Computed values

With optB86b-vdW, we obtain for Y2LuAlO in P4/mmm (at 5 GPa) a computed energy gap of 0.00 eV.
With r²SCANh, we obtain for As2 Cs2 Si1 in #72 a computed energy gap of 1.93 eV.
With TASK, we obtain for Lu2 S2 Te1 in #164 a computed energy gap of 2.72 eV.
With TM, we obtain for Ge2 Ta1 in #180 (at 10 GPa) (remark: doubtful: the cell isn't fully relaxed) a computed energy gap of 0.00 eV. When Ge2 Ta1 (C40, P6222) at ambient pressure is measured, the band gap is 0 eV (a metal, no gap).
Calculations on AlN in F-43m (+1.2% shear strain between [001] and [110]) with hybrid DFT (HSE06) yield a computed energy gap of 4.50 eV. In the lab, unstrained AlN (zinc blende, F-43m) shows a band gap of 5.34 eV (indirect).
Calculations on hexagonal WSi2 (-0.8% uniaxial strain along [11-20]) with M06-HF yield a computed energy gap of 4.93 eV. Experimentally, WSi2 (hexagonal, P6222) has a band gap of 0.4 eV (film, from temperature dependence of resistivity, resistivity versus temperature).
With hybrid DFT (HSE06), we obtain for PbGeSi in P-1 a computed energy gap of 0.00 eV.
Calculations on Al4CO4 in Cmc21 (+1% biaxial strain in the (001) plane, other dimensions held) with HISS yield a computed energy gap of 5.79 eV.